We ran r2SCAN meta-GGA on CCr4SZn2 (P-3m1) (remark: not the ground state; doubtful: it relaxed to a cell whose proportions differ from the given one's by over 8%) and found that its transverse elastic wave velocity in the polycrystal is 3.291 km/s and its elastic-constant Debye temperature TD is 458.3 K.